DFT results

At the r²SCAN level, the nearest metal to an H on metal at an O vacancy holding one H (charge -1; with two electrons trapped on metals) in amorphous InGaZnO4 (remark: such values missed their lab check, which had only other elements; a learned potential made the glass; most sites may ionize in a larger cell; some sites include a lasting rearrangement of the glass; most sites are probably less stable than at charge +1) shows a mean absolute nuclear quadrupole coupling constant C_Q of indium-115 across 13 sites where that atom is indium of 287 MHz, a ¹¹⁵In C_Q magnitude (min. of 13 In sites) of 93 MHz, a ¹¹⁵In C_Q magnitude (max. of 13 In sites) of 414 MHz, a spread (1 s.d.) in the absolute value of the nuclear quadrupole coupling constant C_Q of ¹¹⁵In among 13 sites where the atom is indium of 89 MHz, a size of the quadrupole coupling C_Q of ¹¹⁵In (mean over the 5 sites where it's bonded to 4 O and 1 H) of 279 MHz and a size of the quadrupole coupling C_Q of ¹¹⁵In (mean over the 6 sites where it's bonded to 5 O and 1 H) of 253 MHz.